Simulation summary

* BaBi2ZrO6 (R-3): DFT (LDA) calculated band gap 2.59 eV
* ZnPb3S2Se2 (#25): HISS calculated band gap 0.67 eV
* AlGa3P2As2 (P3m1), at 4 GPa: DFT (r2SCAN) calculated band gap 1.37 eV
* InAl3P3As (P3m1): DFT-PBEsol calculated band gap 1.32 eV